Relaxed structures from a DFT study of Nb on Si's site at the Si core of the basal 30° Shockley partial in SiC (P63mc)

They can include metastable forms and reference structures, such as a clean host or a free molecule. Learned potentials proposed many of the starting structures, and made any amorphous part.

The defect in the dipole's cell (C448NbSi447, charge -1, net moment 2 μB), relaxed in r2SCAN:
896
Lattice="19.1785 -20.1684 -0.681 18.2296 20.1684 0.7312 0 0 12.3107" pbc="T T T"
Si 11.868 0.266 0.046
Si 20.807 -2.2 0.128
Si 26.154 -2.134 0.145
C 15.392 -0.329 0.085
C 17.275 -17.955 0.198
Si 20.836 -17.332 0.198
C 20.889 -5.353 0.235
Si 19.1 -4.728 0.224
C 19.041 -2.833 0.155
C 24.379 -2.798 0.188
Si 15.487 -2.218 0.191
C 15.555 -15.432 0.292
C 20.889 -15.442 0.251
Si 19.114 -14.809 0.263
C 19.141 -12.913 0.292
C 24.502 -12.926 0.312
Si 15.585 -12.288 0.328
Si 20.925 -12.29 0.291
C 15.592 -10.403 0.326
C 20.93 -10.398 0.3
Si 17.368 -9.772 0.301
Si 22.712 -9.762 0.318
C 17.359 -7.879 0.281
C 22.701 -7.862 0.309
Si 15.581 -7.261 0.297
Si 20.915 -7.243 0.278
C 15.559 -5.375 0.269
C 26.261 -5.313 0.349
Si 13.78 -4.756 0.31
Si 24.458 -4.693 0.269
C 13.738 -2.862 0.275
Si 10.249 -2.318 0.337
C 13.807 -12.9 0.369
C 10.257 -10.39 0.429
C 26.288 -10.402 0.379
Si 12.036 -9.775 0.378
Si 28.071 -9.76 0.444
C 12.032 -7.892 0.357
Si 10.253 -7.286 0.418
Si 26.276 -7.212 0.385
C 10.249 -5.414 0.422
C 28.064 -7.846 0.47
Si 8.48 -4.785 0.496
C 8.487 -2.906 0.535
C 31.694 -5.362 0.6
Si 29.928 -4.676 0.581
Si 8.668 0.249 0.591
C 3.225 -2.845 0.668
Si 5.001 -2.221 0.652
Si 31.812 -2.182 0.744
C 5.077 -0.327 0.749
C 30.1 -2.845 0.818
Si 3.328 0.313 0.779
Si 35.426 0.322 0.846
C 31.906 -0.285 0.866
Si 30.163 0.373 0.938
C 3.428 2.203 0.875
Si 7.051 2.789 0.938
C 8.848 2.116 0.988
Si 33.741 2.846 0.97
C 7.091 4.686 0.995
Si 5.304 5.339 0.964
Si 7.112 7.863 1.038
C 30.219 2.27 1.054
Si 10.698 5.299 1.121
Si 32.019 5.376 1.077
C 10.69 7.213 1.121
Si 28.486 2.973 1.154
C 28.492 4.832 1.171
Si 26.711 5.419 1.243
C 26.708 7.298 1.234
Si 12.472 7.857 1.204
Si 28.489 7.903 1.176
C 12.465 9.756 1.213
Si 24.928 10.398 1.229
C 24.93 12.28 1.224
Si 12.479 12.925 1.248
C 24.995 2.255 1.319
C 12.497 4.685 1.257
C 23.181 4.753 1.323
Si 16.077 5.35 1.327
Si 21.405 5.372 1.342
C 16.053 7.246 1.283
C 21.384 7.264 1.31
Si 17.829 7.876 1.304
Si 23.154 7.896 1.285
C 17.82 9.764 1.293
C 23.15 9.776 1.267
Si 14.251 10.39 1.261
Si 19.598 10.399 1.293
C 14.259 12.287 1.283
C 19.607 12.292 1.301
Si 17.831 12.915 1.31
Si 23.161 12.908 1.271
C 17.86 14.804 1.342
C 23.177 14.791 1.302
Si 16.087 15.44 1.343
Si 21.413 15.431 1.339
Si 25.075 0.352 1.43
C 14.339 2.191 1.421
C 19.703 2.216 1.426
Si 12.524 2.787 1.353
Si 17.917 2.837 1.425
Si 23.223 2.863 1.372
C 17.865 4.726 1.358
C 16.145 17.335 1.408
Si 17.93 17.964 1.422
C 23.336 -0.293 1.522
Si 19.803 0.321 1.531
C 18.01 19.86 1.501
C 18.054 -0.321 1.572
Si 14.45 0.299 1.599
C 19.935 -17.958 1.724
Si 18.169 -17.329 1.745
C 16.387 -2.846 1.73
C 21.708 -2.822 1.693
Si 18.143 -2.21 1.682
Si 23.478 -2.179 1.685
C 12.661 -0.351 1.693
C 18.217 -15.438 1.798
Si 16.447 -14.805 1.83
Si 21.793 -14.815 1.798
C 21.819 -12.916 1.828
Si 18.251 -12.29 1.836
Si 23.606 -12.293 1.848
C 18.259 -10.402 1.839
Si 20.037 -9.768 1.835
C 14.693 -7.88 1.846
C 20.026 -7.872 1.819
Si 18.245 -7.253 1.813
C 18.22 -5.365 1.776
C 23.57 -5.337 1.81
Si 16.437 -4.739 1.79
Si 21.773 -4.717 1.769
C 27.229 -2.715 1.769
Si 12.826 -2.234 1.806
C 16.472 -12.911 1.858
Si 12.925 -12.275 1.919
C 12.927 -10.396 1.909
C 23.608 -10.398 1.864
Si 14.702 -9.771 1.868
Si 25.392 -9.76 1.909
C 25.382 -7.852 1.913
Si 12.912 -7.266 1.883
Si 23.593 -7.23 1.853
C 12.892 -5.379 1.866
Si 11.113 -4.758 1.944
Si 27.198 -4.648 1.874
Si 9.365 -9.776 1.977
C 9.363 -7.899 1.963
Si 7.59 -7.277 2.023
Si 28.964 -7.219 2.031
C 7.599 -5.401 2.046
C 11.066 -2.832 1.95
C 28.974 -5.325 2.053
Si 5.841 -4.75 2.106
Si 7.667 -2.259 2.117
Si 32.596 -4.714 2.166
C 5.879 -2.856 2.164
Si 2.353 -2.208 2.219
Si 29.102 -2.14 2.189
C 7.828 -0.367 2.195
C 32.693 -2.822 2.268
Si 34.463 -2.198 2.289
C 2.425 -0.313 2.296
Si 0.672 0.319 2.321
Si 6.027 0.288 2.277
C 34.539 -0.301 2.381
Si 32.776 0.336 2.42
Si 27.639 0.55 2.357
C 6.127 2.175 2.445
Si 4.345 2.821 2.431
C 29.286 -0.274 2.484
C 32.855 2.227 2.511
C 4.396 4.713 2.487
Si 9.781 2.729 2.619
Si 31.101 2.874 2.584
C 9.792 4.647 2.624
C 31.131 4.762 2.628
Si 8.001 5.311 2.558
C 8.008 7.222 2.582
Si 9.792 7.853 2.649
C 27.62 2.372 2.717
Si 29.373 5.42 2.702
C 29.378 7.298 2.708
C 9.787 9.758 2.674
Si 11.57 10.397 2.744
Si 25.853 2.917 2.828
C 25.827 4.792 2.801
Si 13.395 5.331 2.798
Si 24.055 5.395 2.845
C 13.375 7.232 2.758
C 18.721 7.255 2.85
C 24.043 7.282 2.822
Si 15.155 7.867 2.81
Si 20.494 7.884 2.846
Si 25.819 7.902 2.779
C 15.146 9.758 2.807
C 20.487 9.77 2.83
C 25.816 9.777 2.76
Si 16.927 10.394 2.829
Si 22.264 10.401 2.811
C 11.57 12.301 2.771
C 16.937 12.29 2.844
C 22.27 12.29 2.812
Si 15.157 12.916 2.831
Si 20.498 12.914 2.84
C 11.607 2.137 2.895
C 22.352 2.231 2.93
Si 15.238 2.825 2.949
C 15.19 4.714 2.866
C 20.526 4.736 2.893
Si 18.745 5.361 2.889
C 15.191 14.806 2.867
C 20.522 14.801 2.872
Si 18.754 15.436 2.891
C 26.05 -0.247 2.985
Si 22.443 0.336 3.042
C 17.035 2.207 2.973
Si 20.575 2.847 2.951
C 18.804 17.33 2.951
C 15.4 -0.333 3.129
C 20.693 -0.31 3.089
Si 17.146 0.311 3.086
C 19.038 -2.833 3.236
C 24.446 -2.787 3.243
Si 20.802 -2.198 3.209
Si 26.244 -2.117 3.247
C 17.277 -17.954 3.278
Si 20.838 -17.333 3.274
C 20.89 -15.442 3.328
Si 19.114 -14.809 3.341
C 15.559 -5.376 3.344
C 20.886 -5.355 3.314
Si 19.098 -4.729 3.304
Si 24.477 -4.689 3.34
C 13.738 -2.867 3.331
Si 15.487 -2.222 3.256
Si 11.791 0.256 3.294
C 15.557 -15.431 3.371
C 13.808 -12.899 3.448
C 19.141 -12.913 3.37
C 24.499 -12.924 3.389
Si 15.586 -12.287 3.405
Si 20.925 -12.29 3.368
C 15.592 -10.402 3.401
C 20.93 -10.399 3.377
Si 17.368 -9.772 3.378
Si 22.711 -9.764 3.396
C 12.033 -7.892 3.434
C 17.359 -7.879 3.357
C 22.699 -7.865 3.387
Si 15.581 -7.261 3.374
Si 20.914 -7.245 3.356
C 26.281 -5.296 3.414
Si 13.78 -4.758 3.383
C 10.256 -10.389 3.508
C 26.287 -10.406 3.456
Si 12.036 -9.775 3.454
Si 28.069 -9.766 3.524
C 28.064 -7.858 3.548
Si 10.253 -7.287 3.486
Si 26.283 -7.207 3.457
C 10.248 -5.416 3.492
Si 8.477 -4.791 3.585
Si 29.894 -4.69 3.626
C 8.475 -2.917 3.646
Si 10.228 -2.316 3.597
C 31.677 -5.346 3.676
C 3.227 -2.844 3.74
C 29.949 -2.798 3.739
Si 5.003 -2.221 3.721
Si 31.765 -2.185 3.793
C 5.087 -0.326 3.793
Si 3.333 0.313 3.837
Si 8.594 0.263 3.841
Si 35.432 0.323 3.927
C 3.431 2.203 3.95
C 31.87 -0.288 3.95
Si 30.11 0.361 4.027
Si 7.037 2.804 4.023
Si 5.3 5.343 4.042
C 8.813 2.139 4.085
C 30.211 2.249 4.126
Si 33.744 2.848 4.051
C 7.083 4.695 4.074
Si 7.111 7.861 4.115
C 10.218 -0.506 4.159
Si 28.476 2.927 4.24
Si 10.7 5.299 4.195
Si 32.021 5.379 4.157
C 10.691 7.213 4.197
C 12.503 4.689 4.328
C 28.487 4.805 4.252
Si 26.714 5.413 4.322
C 26.71 7.295 4.312
Si 12.473 7.855 4.281
Si 28.488 7.905 4.255
C 12.466 9.754 4.292
C 23.151 9.776 4.344
Si 14.249 10.392 4.339
Si 24.928 10.399 4.306
C 24.931 12.281 4.301
Si 12.472 12.929 4.324
Si 23.161 12.908 4.346
C 24.996 2.26 4.391
Si 12.537 2.797 4.424
Si 23.224 2.864 4.446
C 17.863 4.725 4.436
C 23.181 4.754 4.4
Si 16.076 5.349 4.405
Si 21.405 5.372 4.419
C 16.052 7.245 4.361
C 21.384 7.265 4.387
Si 17.828 7.876 4.382
Si 23.155 7.895 4.362
C 17.82 9.764 4.371
Si 19.598 10.398 4.371
C 14.255 12.292 4.36
C 19.608 12.291 4.379
Si 17.831 12.915 4.388
C 17.862 14.803 4.421
C 23.178 14.792 4.375
Si 16.091 15.439 4.422
Si 21.414 15.431 4.414
Si 25.112 0.365 4.493
C 14.356 2.192 4.493
C 19.7 2.216 4.505
Si 17.913 2.836 4.504
C 16.16 17.333 4.495
Si 17.938 17.964 4.505
C 23.357 -0.289 4.58
Si 19.791 0.321 4.61
C 18.014 19.86 4.583
Si 23.503 -2.176 4.746
C 12.846 -0.366 4.75
C 18.035 -0.319 4.652
Si 14.535 0.298 4.661
C 19.939 -17.959 4.802
Si 18.171 -17.329 4.824
Si 21.778 -4.717 4.841
C 16.374 -2.842 4.808
C 21.726 -2.82 4.759
Si 18.133 -2.209 4.759
C 18.219 -15.438 4.876
Si 16.448 -14.805 4.909
Si 21.79 -14.811 4.877
C 16.472 -12.911 4.937
C 21.817 -12.914 4.906
Si 18.252 -12.29 4.914
Si 23.606 -12.294 4.927
C 18.258 -10.402 4.917
C 23.608 -10.398 4.942
Si 14.706 -9.777 4.945
Si 20.036 -9.769 4.913
C 14.704 -7.893 4.923
C 20.024 -7.874 4.896
Si 18.242 -7.253 4.89
Si 23.594 -7.231 4.926
C 12.925 -5.418 4.944
C 18.214 -5.365 4.853
C 23.575 -5.337 4.878
Si 16.431 -4.737 4.868
C 27.196 -2.73 4.874
Si 12.871 -2.26 4.88
Si 12.925 -12.274 4.996
C 12.928 -10.395 4.986
Si 25.392 -9.76 4.984
C 9.365 -7.891 5.042
C 25.384 -7.85 4.984
Si 12.929 -7.286 4.961
Si 11.153 -4.838 5.018
Si 27.186 -4.657 4.964
C 11.166 -3.008 5.02
Si 9.366 -9.772 5.055
Si 7.589 -7.279 5.102
Si 28.962 -7.224 5.106
C 7.592 -5.406 5.126
C 28.971 -5.325 5.123
Si 5.831 -4.756 5.184
Si 32.587 -4.719 5.24
C 5.847 -2.87 5.244
Si 7.604 -2.251 5.199
Si 29.027 -2.143 5.232
C 32.652 -2.826 5.319
Si 2.364 -2.208 5.298
C 7.617 -0.357 5.296
Si 34.446 -2.2 5.354
C 2.446 -0.313 5.373
Si 0.682 0.319 5.399
Si 5.931 0.304 5.369
C 29.165 -0.258 5.534
C 34.535 -0.304 5.452
Si 32.778 0.33 5.487
C 6.103 2.189 5.525
Si 4.335 2.832 5.511
C 32.854 2.223 5.586
C 4.389 4.721 5.566
Si 8.003 5.311 5.635
Si 9.8 2.742 5.686
Si 31.099 2.864 5.656
C 9.797 4.653 5.701
C 31.13 4.755 5.701
C 8.008 7.221 5.659
Si 9.793 7.85 5.727
C 27.591 2.371 5.789
Si 29.373 5.418 5.772
C 13.374 7.229 5.837
C 29.378 7.297 5.783
C 9.787 9.754 5.752
C 25.817 9.779 5.838
Si 11.569 10.395 5.821
C 11.569 12.301 5.848
C 10.245 -0.515 5.899
Si 25.837 2.925 5.902
C 15.189 4.713 5.947
C 25.822 4.797 5.88
Si 13.393 5.327 5.879
Si 24.052 5.398 5.923
C 18.722 7.255 5.927
C 24.042 7.284 5.899
Si 15.154 7.867 5.888
Si 20.495 7.884 5.924
Si 25.819 7.902 5.856
C 15.145 9.759 5.884
C 20.488 9.77 5.908
Si 16.927 10.395 5.907
Si 22.264 10.402 5.888
C 16.935 12.29 5.921
C 22.272 12.291 5.89
Si 15.155 12.917 5.909
Si 20.499 12.915 5.918
C 15.186 14.808 5.943
C 20.525 14.801 5.95
C 25.944 -0.286 6.041
C 11.638 2.155 5.955
C 22.356 2.23 6.005
Si 15.235 2.824 6.029
Si 20.577 2.846 6.027
C 20.527 4.736 5.97
Si 18.746 5.36 5.966
Si 18.758 15.437 5.969
C 18.815 17.331 6.03
Si 22.451 0.334 6.106
C 17.033 2.207 6.056
C 15.391 -0.329 6.241
C 20.698 -0.311 6.158
Si 11.868 0.266 6.201
Si 17.142 0.312 6.184
Si 27.589 0.55 6.152
C 19.038 -2.834 6.305
C 24.418 -2.803 6.322
Si 15.486 -2.218 6.346
Si 20.803 -2.201 6.275
Si 26.202 -2.143 6.331
C 17.275 -17.955 6.354
Si 20.837 -17.332 6.354
C 15.555 -15.433 6.448
C 20.889 -15.442 6.407
Si 19.114 -14.809 6.419
C 19.141 -12.913 6.448
Si 20.925 -12.29 6.446
C 17.359 -7.879 6.437
Si 20.914 -7.246 6.431
C 15.558 -5.375 6.425
C 20.887 -5.356 6.385
Si 19.098 -4.729 6.377
Si 24.465 -4.699 6.417
C 13.738 -2.862 6.43
C 13.807 -12.901 6.524
C 24.501 -12.928 6.467
Si 15.585 -12.288 6.484
C 15.592 -10.403 6.482
C 20.93 -10.4 6.455
C 26.286 -10.408 6.532
Si 12.036 -9.775 6.533
Si 17.368 -9.772 6.457
Si 22.711 -9.765 6.472
C 12.032 -7.892 6.512
C 22.699 -7.866 6.461
Si 15.58 -7.261 6.453
Si 26.279 -7.214 6.534
C 26.272 -5.305 6.493
Si 13.779 -4.756 6.466
Si 10.25 -2.318 6.492
C 10.257 -10.391 6.585
Si 28.068 -9.769 6.6
C 28.061 -7.863 6.623
Si 10.253 -7.286 6.574
C 10.249 -5.414 6.577
Si 8.48 -4.785 6.652
Si 29.891 -4.697 6.691
C 8.487 -2.906 6.691
C 29.938 -2.802 6.742
Si 8.668 0.249 6.747
C 31.675 -5.349 6.753
C 3.228 -2.845 6.825
Si 5.002 -2.221 6.808
Si 31.757 -2.195 6.857
C 5.078 -0.327 6.905
Si 3.329 0.313 6.935
C 31.882 -0.298 7.008
Si 35.426 0.322 7.002
C 3.429 2.203 7.031
Si 30.14 0.34 7.091
C 8.849 2.115 7.144
Si 7.051 2.788 7.093
Si 33.742 2.845 7.128
Si 5.303 5.338 7.119
C 30.204 2.242 7.195
C 7.091 4.685 7.15
Si 32.019 5.375 7.233
Si 7.111 7.86 7.192
Si 28.48 2.964 7.31
C 28.491 4.824 7.326
Si 10.698 5.299 7.276
C 10.69 7.212 7.277
Si 28.489 7.902 7.332
C 12.497 4.685 7.413
Si 26.711 5.417 7.4
C 16.053 7.246 7.438
C 26.709 7.296 7.389
Si 12.472 7.855 7.359
Si 23.155 7.895 7.441
C 12.465 9.754 7.369
C 17.82 9.765 7.448
C 23.151 9.775 7.422
Si 14.249 10.392 7.416
Si 19.598 10.398 7.448
Si 24.928 10.398 7.385
C 14.255 12.291 7.438
C 24.93 12.28 7.38
Si 12.472 12.927 7.403
Si 23.161 12.908 7.426
C 24.994 2.251 7.471
Si 12.524 2.787 7.508
Si 23.222 2.863 7.526
C 17.865 4.726 7.513
C 23.181 4.752 7.478
Si 16.077 5.35 7.482
Si 21.405 5.371 7.498
C 21.384 7.264 7.465
Si 17.829 7.876 7.459
C 19.607 12.291 7.456
Si 17.831 12.915 7.465
C 17.861 14.804 7.497
C 23.178 14.791 7.457
Si 16.089 15.439 7.497
Si 21.415 15.431 7.494
Si 25.065 0.348 7.585
C 14.339 2.19 7.576
C 19.703 2.216 7.581
Si 17.917 2.837 7.581
C 16.152 17.334 7.561
Si 17.934 17.964 7.577
C 18.054 -0.321 7.726
C 23.328 -0.299 7.669
Si 19.803 0.32 7.685
C 18.011 19.86 7.656
C 21.701 -2.825 7.831
Si 18.143 -2.21 7.835
Si 23.468 -2.187 7.817
C 12.661 -0.351 7.849
Si 14.45 0.299 7.754
C 19.935 -17.958 7.88
Si 18.169 -17.329 7.901
C 18.22 -5.365 7.93
Si 16.437 -4.739 7.945
Si 21.77 -4.72 7.916
C 16.387 -2.846 7.884
C 27.187 -2.73 7.945
C 18.218 -15.438 7.953
Si 16.447 -14.806 7.985
Si 21.793 -14.815 7.954
C 16.472 -12.912 8.014
C 21.818 -12.917 7.983
Si 18.252 -12.29 7.992
Si 23.605 -12.295 8.004
C 18.258 -10.402 7.994
C 23.606 -10.4 8.019
Si 14.701 -9.772 8.023
Si 20.037 -9.768 7.99
C 14.693 -7.88 8.001
C 20.026 -7.873 7.973
Si 12.912 -7.267 8.039
Si 18.245 -7.253 7.968
Si 23.591 -7.235 8.002
C 12.892 -5.379 8.022
C 23.565 -5.344 7.953
Si 27.181 -4.663 8.041
Si 12.826 -2.233 7.962
Si 12.924 -12.276 8.073
C 12.927 -10.397 8.064
Si 9.365 -9.776 8.132
Si 25.39 -9.765 8.059
C 9.363 -7.899 8.118
C 25.378 -7.861 8.058
Si 11.113 -4.758 8.099
C 11.066 -2.832 8.106
Si 7.59 -7.277 8.178
Si 28.96 -7.228 8.178
C 7.599 -5.401 8.201
C 28.966 -5.337 8.186
Si 5.841 -4.75 8.262
Si 32.59 -4.721 8.318
C 5.88 -2.856 8.32
Si 7.667 -2.259 8.273
Si 29.053 -2.167 8.279
C 32.666 -2.827 8.381
Si 2.353 -2.208 8.374
Si 34.447 -2.201 8.424
C 7.829 -0.367 8.351
Si 6.028 0.288 8.433
C 2.425 -0.313 8.452
C 34.529 -0.305 8.529
Si 0.671 0.319 8.476
Si 27.629 0.535 8.513
C 29.267 -0.3 8.637
Si 32.763 0.326 8.573
C 6.128 2.175 8.6
Si 4.346 2.82 8.586
C 4.396 4.713 8.643
C 32.849 2.22 8.661
Si 31.093 2.861 8.736
Si 8.001 5.311 8.713
C 8.008 7.222 8.737
Si 9.781 2.729 8.774
C 9.792 4.646 8.78
C 31.128 4.754 8.776
Si 9.792 7.852 8.806
C 9.786 9.756 8.832
C 27.616 2.36 8.872
Si 29.371 5.415 8.857
C 13.375 7.232 8.915
C 29.377 7.295 8.863
Si 25.819 7.901 8.935
C 25.816 9.776 8.916
Si 11.569 10.395 8.898
C 11.569 12.298 8.925
Si 25.851 2.913 8.983
C 15.19 4.714 9.022
C 20.526 4.736 9.048
C 25.827 4.789 8.956
Si 13.395 5.331 8.954
Si 18.746 5.36 9.044
Si 24.055 5.394 9.001
C 18.721 7.255 9.005
C 24.043 7.281 8.977
Si 15.155 7.867 8.965
Si 20.494 7.883 9.001
C 15.146 9.758 8.961
C 20.487 9.77 8.985
Si 16.927 10.394 8.984
Si 22.264 10.401 8.966
C 16.936 12.29 8.998
C 22.27 12.29 8.967
Si 15.156 12.915 8.987
Si 20.498 12.914 8.995
C 15.188 14.805 9.019
C 20.522 14.801 9.027
Si 18.754 15.436 9.046
C 26.029 -0.256 9.132
C 11.607 2.137 9.05
C 17.036 2.206 9.129
C 22.353 2.229 9.084
Si 15.239 2.825 9.104
Si 20.576 2.846 9.106
C 18.805 17.33 9.106
C 20.692 -0.312 9.242
Si 17.147 0.311 9.241
Si 22.441 0.332 9.195
C 15.401 -0.334 9.285
C 17.274 -17.955 9.431
Si 20.838 -17.333 9.43
C 19.038 -2.834 9.388
C 24.378 -2.797 9.369
Si 15.488 -2.222 9.411
Si 20.802 -2.201 9.358
Si 26.157 -2.143 9.388
Si 11.791 0.256 9.45
C 15.555 -15.433 9.524
C 20.89 -15.442 9.484
Si 19.114 -14.809 9.496
C 19.141 -12.913 9.525
C 24.5 -12.924 9.545
Si 20.925 -12.29 9.524
C 20.93 -10.399 9.532
Si 17.368 -9.772 9.533
C 17.36 -7.879 9.513
C 22.7 -7.865 9.541
Si 15.581 -7.261 9.53
Si 20.914 -7.245 9.51
C 15.56 -5.376 9.499
C 20.887 -5.355 9.467
C 26.255 -5.334 9.55
Si 13.781 -4.758 9.538
Si 19.098 -4.729 9.458
Si 24.459 -4.696 9.486
C 13.739 -2.866 9.487
C 13.808 -12.901 9.601
Si 15.585 -12.288 9.56
C 15.592 -10.403 9.556
C 26.287 -10.403 9.611
Si 12.036 -9.775 9.609
Si 22.712 -9.764 9.551
C 12.033 -7.892 9.589
Si 10.253 -7.288 9.642
Si 26.274 -7.223 9.604
C 10.248 -5.416 9.647
C 10.256 -10.39 9.663
Si 28.071 -9.762 9.681
C 28.064 -7.85 9.706
Si 8.477 -4.791 9.74
Si 29.913 -4.716 9.738
C 30.017 -2.876 9.697
C 31.69 -5.368 9.83
C 8.475 -2.917 9.802
Si 10.229 -2.316 9.753
C 3.226 -2.844 9.895
Si 5.003 -2.221 9.876
Si 31.759 -2.193 9.923
C 5.086 -0.326 9.948
Si 3.332 0.313 9.992
Si 8.595 0.263 9.996
C 31.866 -0.297 10.101
Si 35.427 0.321 10.079
C 3.431 2.203 10.105
Si 30.098 0.337 10.207
C 8.813 2.139 10.24
Si 7.037 2.804 10.178
Si 33.741 2.845 10.203
C 7.083 4.696 10.23
Si 5.3 5.344 10.198
C 10.218 -0.506 10.315
C 30.211 2.246 10.272
Si 32.019 5.375 10.309
Si 7.111 7.862 10.27
Si 28.477 2.918 10.397
C 28.486 4.801 10.406
Si 10.7 5.299 10.351
C 10.691 7.213 10.353
Si 12.473 7.856 10.438
Si 28.488 7.904 10.409
C 12.465 9.755 10.448
C 24.996 2.262 10.547
C 12.503 4.689 10.484
Si 26.714 5.411 10.478
C 16.052 7.245 10.516
C 21.384 7.264 10.542
C 26.71 7.294 10.467
Si 17.828 7.876 10.537
Si 23.155 7.895 10.518
C 17.82 9.764 10.525
C 23.151 9.776 10.499
Si 14.251 10.389 10.494
Si 19.598 10.398 10.526
Si 24.928 10.399 10.461
C 14.26 12.285 10.516
C 19.607 12.291 10.534
C 24.931 12.281 10.456
Si 12.479 12.92 10.481
Si 17.831 12.915 10.543
Si 23.161 12.908 10.502
C 23.178 14.792 10.53
Si 25.109 0.367 10.647
C 14.356 2.192 10.648
Si 12.537 2.797 10.58
Si 23.224 2.864 10.601
C 17.863 4.725 10.591
C 23.181 4.754 10.555
Si 16.076 5.349 10.56
Si 21.405 5.372 10.575
C 17.86 14.804 10.575
Si 16.087 15.438 10.575
Si 21.414 15.431 10.569
C 16.146 17.333 10.639
C 23.354 -0.29 10.735
C 19.701 2.215 10.66
Si 17.915 2.835 10.659
Si 17.929 17.964 10.655
C 18.01 19.86 10.735
C 18.036 -0.32 10.807
Si 14.536 0.298 10.816
Si 19.794 0.319 10.766
C 21.712 -2.821 10.916
Si 18.137 -2.209 10.915
Si 23.484 -2.179 10.899
C 12.846 -0.366 10.905
C 19.937 -17.959 10.957
Si 18.169 -17.33 10.978
C 18.218 -15.439 11.031
Si 21.79 -14.811 11.032
Si 18.243 -7.252 11.046
C 18.217 -5.364 11.009
C 23.572 -5.335 11.036
Si 16.433 -4.737 11.024
Si 21.775 -4.716 10.998
C 16.376 -2.842 10.964
C 26.919 -2.823 10.956
Si 12.872 -2.26 11.036
Si 16.446 -14.806 11.063
C 16.471 -12.911 11.091
C 21.817 -12.914 11.061
Si 18.251 -12.29 11.069
Si 23.605 -12.294 11.082
C 12.928 -10.396 11.141
C 18.258 -10.401 11.072
C 23.607 -10.398 11.098
Si 14.706 -9.777 11.101
Si 20.037 -9.768 11.068
Si 25.391 -9.759 11.141
C 14.704 -7.893 11.079
C 20.026 -7.872 11.052
C 25.382 -7.852 11.142
Si 12.929 -7.286 11.116
Si 23.594 -7.23 11.082
C 12.926 -5.418 11.099
Si 27.114 -4.668 11.103
Si 12.925 -12.275 11.15
Si 9.366 -9.772 11.21
C 9.365 -7.891 11.197
Si 11.153 -4.838 11.173
C 11.166 -3.008 11.175
Si 7.589 -7.279 11.257
Si 28.961 -7.192 11.264
C 7.591 -5.406 11.281
C 28.966 -5.261 11.276
Si 5.831 -4.756 11.34
Si 32.587 -4.723 11.396
C 5.846 -2.87 11.4
Si 7.603 -2.251 11.355
Nb 28.949 -2.31 11.435
C 32.648 -2.827 11.47
Si 2.36 -2.208 11.451
Si 34.44 -2.202 11.504
C 7.616 -0.357 11.451
C 2.443 -0.313 11.528
Si 5.93 0.304 11.524
C 34.536 -0.305 11.605
Si 0.679 0.318 11.553
Si 32.776 0.329 11.641
C 29.203 -0.168 11.746
C 6.103 2.189 11.68
C 32.853 2.223 11.738
Si 4.335 2.833 11.666
C 4.389 4.721 11.721
Si 9.8 2.742 11.841
Si 31.097 2.864 11.807
Si 8.003 5.312 11.79
C 8.008 7.223 11.815
C 9.797 4.654 11.856
C 31.13 4.757 11.854
Si 29.373 5.419 11.924
C 29.378 7.298 11.937
Si 9.793 7.853 11.883
C 9.787 9.757 11.909
C 27.587 2.381 11.95
C 25.819 4.801 12.035
Si 13.393 5.328 12.035
C 13.374 7.23 11.993
Si 15.154 7.865 12.043
Si 25.818 7.902 12.011
C 15.146 9.756 12.039
C 25.817 9.779 11.993
Si 11.566 10.401 11.977
Si 22.264 10.402 12.043
C 11.565 12.309 12.005
C 22.271 12.291 12.045
C 10.245 -0.515 12.054
C 11.638 2.155 12.11
Si 25.838 2.929 12.059
C 15.189 4.713 12.103
C 20.527 4.735 12.125
Si 18.746 5.36 12.122
Si 24.051 5.4 12.078
C 18.722 7.255 12.082
C 24.041 7.285 12.055
Si 20.495 7.884 12.079
C 20.488 9.77 12.063
Si 16.927 10.394 12.062
C 16.937 12.289 12.076
Si 15.157 12.916 12.065
Si 20.499 12.915 12.073
C 15.188 14.806 12.098
C 20.523 14.802 12.105
Si 18.755 15.437 12.123
C 25.945 -0.273 12.192
C 17.033 2.207 12.211
C 22.358 2.23 12.162
Si 15.235 2.824 12.185
Si 20.578 2.846 12.183
C 18.807 17.331 12.183
C 20.701 -0.311 12.317
Si 17.143 0.312 12.339
Si 22.455 0.333 12.264
Si 27.606 0.554 12.316
